Calculated properties

According to r²SCAN+rVV10, the reaction O-Co(C5H5)* + MeOH → O-Co(OMe)* + CpH (co-reactant's ligand exchange; following O-H* + CoCp2 → O-Co(C5H5)* + CpH; the grafted Co is bonded to one O and one OH of the surface) on OH-terminated α-cristobalite SiO2(101), 4.9 single SiOH/nm² (1.63 nm² cell) (remark: the reference surface isn't in its lowest form; the reference surface relaxed to a lower form) has a Bader charge of the reacting Co atom at the transition state of 1.29 e, a Bader charge of the reacting O atom at the transition state of -1.16 e and a Bader charge of the reacting H atom at the transition state of 0.40 e.